| Crystal | Space group | Case | Functional | Remark | Result |
|---|---|---|---|---|---|
| MgZnNI | R3m | - | RPBE | doubtful: it includes the strain energy of another functional's geometry | E_form -0.12 eV/atom |
| YSc2In2N5 | Cmcm | - | PBE | - | average electron effective mass 0.15 m_e |
| ZrSeTe | - | atomically thin sheet | PBE | - | calculated minimum direct band gap 0.731 eV |
| Ba4Y2Co6O13 | Fmmm | - | PBE+U | - | E_form -2.34 eV/atom |